{"formula": "gaseous SnBr2", "case": "name: tin dibromide", "xc": "ωB97X-D3(BJ)", "Sn–Br distance (center to ligand) [angstrom]": 2.489, "Br–Sn–Br angle [deg]": 98}
{"formula": "gaseous SnBr2I", "case": "name: dibromoiodotin", "xc": "ωB97X-D3(BJ)", "Sn–Br distance (center to ligand) [angstrom]": 2.464, "Sn–I interatomic distance [angstrom]": 2.644, "Br–Sn–Br angle [deg]": 106, "Br–Sn–I angle [deg]": 109}
{"formula": "gaseous SnBrI3⁻", "case": "doublet, anion of: bromotriiodotin", "xc": "ωB97X-D3(BJ)", "Sn–Br interatomic distance [angstrom]": 2.540, "min. Sn-I distance (centre to ligand) [angstrom]": 2.789, "longest centre–ligand distance r_max(Sn–I) [angstrom]": 2.814, "Br–Sn–I angle [deg]": 101, "I-Sn-I bond angle (min.) [deg]": 114, "largest ∠I–Sn–I [deg]": 121}